{"compound": "CsNa2Cl3·2H2O", "space_group": "C2/c, No. 15", "system": "free carriers (electrons)", "method": "HSE06+SOC", "(PF/τ)_max (300 K) [×10¹⁰ W/(m K² s)]": 2.7, "(PF/τ)_max (600 K) [×10¹⁰ W/(m K² s)]": 7.5, "(PF/τ)_max (900 K) [×10¹⁰ W/(m K² s)]": 13}
{"compound": "MgHgSe2", "space_group": "Pmn2_1, No. 31", "method": "r2SCAN and r2SCAN+rVV10", "remark": "signs depend on the cell's orientation", "ionic contribution to the electro-optic coefficient r33 [pm/V]": -5.58, "ionic contribution to the electro-optic coefficient r13 [pm/V]": 2.58, "ionic contribution to the electro-optic coefficient r51 [pm/V]": 2.14, "ionic contribution to the electro-optic coefficient r23 [pm/V]": 1.00, "ionic contribution to the electro-optic coefficient r42 [pm/V]": 0.64}
{"compound": "ilmenite CdSnO3", "space_group": "R-3, No. 148", "method": "r2SCAN", "average volume per atom [Å³ per atom]": 13.0}
{"compound": "Cu2MgSiTeSe3", "space_group": "Cm, No. 8", "system": "holes", "method": "r2SCAN+SOC", "remark": "The undoped crystal's own electrons and holes change the coefficient by 10 μV/K or more up to 10¹⁸ per cm³ at 900 K, and the second set's often at heavier doping and lower temperature too. Those values hang on the gap, and on giving electrons and holes the same relaxation time. r2SCAN usually makes a gap too narrow. HSE06 gives these bands a gap of 1.70 eV", "absolute Seebeck coefficient S(T = 300 K) at doping level N = 1e+18 cm⁻³ [uV/K]": 484, "absolute Seebeck coefficient S(T = 300 K) at doping level N = 1e+19 cm⁻³ [uV/K]": 293, "absolute Seebeck coefficient S(T = 300 K) at doping level N = 1e+20 cm⁻³ [uV/K]": 147, "absolute Seebeck coefficient S(T = 300 K) at doping level N = 1e+21 cm⁻³ [uV/K]": 83}
{"compound": "Cu2HgGeTe2Se2", "space_group": "C2", "system": "at 300 K", "method": "r2SCAN+rVV10", "median free path ℓ of the phonons that carry heat [nm]": 51, "median group speed of heat-conducting phonon modes [km s⁻¹]": 1.7, "τ_median of heat-conducting phonons [ps]": 32}
{"compound": "luzonite-type InGa3As4", "method": "r2SCAN+rVV10", "mean coefficient of linear thermal expansion at 100 K [ppm/K]": 2.8, "mean coefficient of linear thermal expansion at 200 K [ppm/K]": 5.4, "mean coefficient of linear thermal expansion at 300 K [ppm/K]": 6.1, "mean coefficient of linear thermal expansion at 400 K [ppm/K]": 6.4, "mean coefficient of linear thermal expansion at 500 K [ppm/K]": 6.5, "mean coefficient of linear thermal expansion at 700 K [ppm/K]": 6.7}
{"compound": "Rb3UF7", "space_group": "Cm, No. 8", "method": "r2SCAN+U", "constant-volume specific heat capacity at 298 K [J/(g K)]": 0.401}
{"compound": "Ag2PO3F", "space_group": "C2/c", "system": "electrons", "method": "HSE06+SOC", "(PF/τ)_max (300 K) [×10¹⁰ W/(m K² s)]": 2.9, "(PF/τ)_max (600 K) [×10¹⁰ W/(m K² s)]": 7.7, "(PF/τ)_max (900 K) [×10¹⁰ W/(m K² s)]": 13}
{"compound": "GeTa2O6", "space_group": "Cc, No. 9", "system": "at a temperature of 300 K", "method": "r2SCAN", "lattice component of thermal conductivity (κl) [W/m·K]": 5.5, "κ_lat without phonon-isotope scattering [W/m·K]": 5.5, "lattice thermal conductivity including grain-boundary scattering (100 nm grains) [W/m·K]": 3.4, "lattice component of thermal diffusivity [mm²/s]": 2.2, "volumetric specific heat at constant volume [MJ/(m³ K)]": 2.52, "heat-capacity-weighted anharmonic linewidth (% of frequency)": 2.4}
{"compound": "Li8NbO6", "space_group": "P-1, No. 2", "method": "r2SCAN", "remark": "without LO-TO splitting", "top zone-centre optical mode [cm⁻¹]": 687}
{"compound": "SrYCuTe3", "space_group": "Cmcm", "system": "holes", "method": "r2SCAN+SOC", "remark": "The undoped crystal's own electrons and holes change the coefficient by 10 μV/K or more up to 10¹⁹ per cm³ at 900 K, and the second set's often at heavier doping and lower temperature too. Those values hang on the gap, and on giving electrons and holes the same relaxation time. r2SCAN usually makes a gap too narrow. HSE06 gives these bands a gap of 0.97 eV", "absolute Seebeck coefficient S(T = 600 K) at doping level N = 1e+18 cm⁻³ [uV/K]": 514, "absolute Seebeck coefficient S(T = 600 K) at doping level N = 1e+19 cm⁻³ [uV/K]": 326, "absolute Seebeck coefficient S(T = 600 K) at doping level N = 1e+20 cm⁻³ [uV/K]": 164, "absolute Seebeck coefficient S(T = 600 K) at doping level N = 1e+21 cm⁻³ [uV/K]": 48}
{"compound": "NaP", "space_group": "P212121", "method": "r2SCAN", "centre of the most intense infrared absorption band [cm⁻¹]": 181, "highest infrared intensity among the vibrational modes [km/mol]": 61.3, "sum of IR intensities [km/mol]": 301, "highest polar LO phonon frequency [cm⁻¹]": 397}
{"compound": "Zn4BeS5", "space_group": "I-4m2, No. 119", "system": "holes", "method": "HSE06+SOC", "absolute Seebeck coefficient S(T = 300 K) at doping level N = 1e+18 cm⁻³ [uV/K]": 528, "absolute Seebeck coefficient S(T = 300 K) at doping level N = 1e+19 cm⁻³ [uV/K]": 334, "absolute Seebeck coefficient S(T = 300 K) at doping level N = 1e+20 cm⁻³ [uV/K]": 162, "absolute Seebeck coefficient S(T = 300 K) at doping level N = 1e+21 cm⁻³ [uV/K]": 44}
{"compound": "Fe2P2O7", "space_group": "P-1, No. 2", "method": "r2SCAN+U and HSE06", "electronic dielectric constant": 2.99, "ionic part of the relative permittivity": 6.72, "index of refraction (n)": 1.73, "linear birefringence": 0.030, "reflectance R (hν < Eg)": 0.072, "electronic polarisability [Å³ per formula unit]": 11.7}
{"compound": "ScSbTe3", "space_group": "Pnma, No. 62", "method": "r2SCAN+SOC", "remark": "The undoped crystal's own electrons and holes change the coefficient by 10 μV/K or more up to 10¹⁸ per cm³ at 600 K and up to 10¹⁹ at 900 K, and the second set's often at heavier doping and lower temperature too. Those values hang on the gap, and on giving electrons and holes the same relaxation time. r2SCAN usually makes a gap too narrow. HSE06 gives these bands a gap of 0.95 eV", "intrinsic carrier concentration at 600 K [cm^-3]": 1.1e+17, "intrinsic carrier concentration at 900 K [cm^-3]": 2.3e+18}
{"compound": "MnCo5Al4", "space_group": "P4/mmm, No. 123", "method": "PBEsol", "majority-spin plasma energy [eV]": 2.2, "majority-spin DOS at EF [per eV per atom]": 0.45, "λep for majority-spin carriers": 0.37, "majority-spin transport electron-phonon coupling constant": 0.34, "ωp for minority-spin electrons [eV]": 1.8, "minority-spin density of states at the Fermi level [per eV per atom]": 0.083}
{"compound": "hilgardite-1A (Ca2B5O9Cl·H2O)", "system": "holes", "method": "r2SCAN+SOC", "(PF/τ)_max (300 K) [×10¹⁰ W/(m K² s)]": 11, "(PF/τ)_max (600 K) [×10¹⁰ W/(m K² s)]": 13, "(PF/τ)_max (900 K) [×10¹⁰ W/(m K² s)]": 11}
{"compound": "Ni9O10", "space_group": "P-1, No. 2", "system": "at a temperature of 300 K", "method": "r2SCAN+U", "median free path ℓ of the phonons that carry heat [nm]": 59, "median group speed of heat-conducting phonon modes [km s⁻¹]": 3.7, "τ_median of heat-conducting phonons [ps]": 14}
{"compound": "Ba3(VO)2(PO4)4", "space_group": "P-1", "system": "at 300 K", "method": "r2SCAN", "median group velocity of heat-carrying phonons along the direction of highest thermal conductivity [km s⁻¹]": 1.5, "median τ of heat-carrying phonons along the κ_max direction [ps]": 0.94}
{"compound": "D0a NbPt3", "method": "r2SCAN", "pressure derivative of the highest mode frequency [cm-1/GPa]": 2.2, "mode gamma of the highest-energy phonon": 3.11, "min. Grüneisen γ (modes ≥ 50 cm-1)": 2.2, "K [GPa]": 270}
{"compound": "ZnBeSe2", "space_group": "I-42d", "system": "at 600 K", "method": "r2SCAN", "κL along a in a single 100 nm grain [W/m·K]": 4.5, "lattice thermal conductivity κL of an individual 100 nm crystallite along the b axis [W/m·K]": 4.5, "intragranular κ_lat along the c axis (grain size 100 nm) [W/m·K]": 4.2}
{"compound": "CrGe2F6", "space_group": "C2/c, No. 15", "method": "r2SCAN+U+rVV10 and HSE06", "centre of the most intense infrared absorption band [cm⁻¹]": 364, "highest infrared intensity among the vibrational modes [km/mol]": 619, "sum of IR intensities [km/mol]": 2479, "highest polar LO phonon frequency [cm⁻¹]": 618}
{"compound": "YScF6", "space_group": "Fm-3m, No. 225", "method": "r2SCAN", "highest lattice vibrational frequency [cm⁻¹]": 631, "highest zone-center longitudinal optical phonon frequency [cm⁻¹]": 626, "phonon band center [cm⁻¹]": 253, "Debye temperature ΘD based on the mean phonon frequency ⟨ω⟩ [K]": 485, "largest phonon DOS gap [cm⁻¹]": 86, "zero-point energy [meV/atom]": 47.0}
{"compound": "KY2CuS4", "space_group": "Cmcm, No. 63", "method": "r2SCAN+SOC", "remark": "The undoped crystal's own electrons and holes change the coefficient by 10 μV/K or more up to 10¹⁸ per cm³ at 900 K, and the second set's often at heavier doping and lower temperature too. Those values hang on the gap, and on giving electrons and holes the same relaxation time. r2SCAN usually makes a gap too narrow. HSE06 gives these bands a gap of 1.94 eV", "intrinsic thermopower at 600 K with a scattering rate proportional to the density of states [uV/K]": -708, "intrinsic thermopower at 900 K with a scattering rate proportional to the density of states [uV/K]": -579}
{"compound": "Bi2ZnO4", "space_group": "C2/m", "method": "r2SCAN and r2SCAN+rVV10", "remark": "has imaginary modes", "electronic dielectric constant": 5.48, "index of refraction (n)": 2.34, "linear birefringence": 0.293, "reflectance R (hν < Eg)": 0.161, "electronic polarisability [Å³ per formula unit]": 14.8, "highest polar LO phonon frequency [cm⁻¹]": 592}
{"compound": "SrAlO(BO3)", "space_group": "Pccn, No. 56", "system": "holes", "method": "r2SCAN+SOC", "remark": "The holes are so heavy that they may hop rather than move in bands, which the calculation assumes", "absolute Seebeck coefficient S(T = 300 K) at doping level N = 1e+18 cm⁻³ [uV/K]": 752, "absolute Seebeck coefficient S(T = 300 K) at doping level N = 1e+19 cm⁻³ [uV/K]": 554, "absolute Seebeck coefficient S(T = 300 K) at doping level N = 1e+20 cm⁻³ [uV/K]": 356, "absolute Seebeck coefficient S(T = 300 K) at doping level N = 1e+21 cm⁻³ [uV/K]": 164}
{"compound": "Ba2Y2O5", "space_group": "P4/mmm, No. 123", "system": "holes", "method": "r2SCAN+SOC", "(PF/τ)_max (300 K) [×10¹⁰ W/(m K² s)]": 7.4, "(PF/τ)_max (600 K) [×10¹⁰ W/(m K² s)]": 29, "(PF/τ)_max (900 K) [×10¹⁰ W/(m K² s)]": 47}
{"compound": "Na2PtS2", "space_group": "Cmc2_1, No. 36", "method": "r2SCAN+SOC", "remark": "The undoped crystal's own electrons and holes change the coefficient by 10 μV/K or more up to 10¹⁸ per cm³ at 900 K, and the second set's often at heavier doping and lower temperature too. Those values hang on the gap, and on giving electrons and holes the same relaxation time. r2SCAN usually makes a gap too narrow. HSE06 gives these bands a gap of 2.26 eV", "intrinsic thermopower at 900 K with a scattering rate proportional to the density of states [uV/K]": -691}
{"compound": "TbSF", "space_group": "P4/nmm, No. 129", "system": "at a temperature of 600 K", "method": "r2SCAN", "lattice thermal conductivity (κl) along [100] [W/m·K]": 2.8, "lattice thermal conductivity along the b axis [W/m·K]": 2.8, "κ_lat (c axis) [W/m·K]": 2.3}
{"compound": "MgZnNiF6", "space_group": "P-31c", "system": "at 600 K", "method": "r2SCAN+U", "50% thermal conductivity accumulation frequency [cm⁻¹]": 71, "90% thermal conductivity accumulation frequency [cm⁻¹]": 199}
{"compound": "SnP2O7", "space_group": "P-1", "system": "electrons", "method": "r2SCAN+SOC", "absolute Seebeck coefficient S(T = 300 K) at doping level N = 1e+18 cm⁻³ [uV/K]": -441, "absolute Seebeck coefficient S(T = 300 K) at doping level N = 1e+19 cm⁻³ [uV/K]": -248, "absolute Seebeck coefficient S(T = 300 K) at doping level N = 1e+20 cm⁻³ [uV/K]": -89, "absolute Seebeck coefficient S(T = 300 K) at doping level N = 1e+21 cm⁻³ [uV/K]": -19}
{"compound": "In4SeS3", "space_group": "Pmn21", "system": "holes", "method": "r2SCAN+SOC", "remark": "The undoped crystal's own electrons and holes change the coefficient by 10 μV/K or more up to 10¹⁸ per cm³ at 900 K, and the second set's often at heavier doping and lower temperature too. Those values hang on the gap, and on giving electrons and holes the same relaxation time. r2SCAN usually makes a gap too narrow. HSE06 gives these bands a gap of 1.48 eV", "absolute Seebeck coefficient S(T = 300 K) at doping level N = 1e+18 cm⁻³ [uV/K]": 612, "absolute Seebeck coefficient S(T = 300 K) at doping level N = 1e+19 cm⁻³ [uV/K]": 415, "absolute Seebeck coefficient S(T = 300 K) at doping level N = 1e+20 cm⁻³ [uV/K]": 226, "absolute Seebeck coefficient S(T = 300 K) at doping level N = 1e+21 cm⁻³ [uV/K]": 82}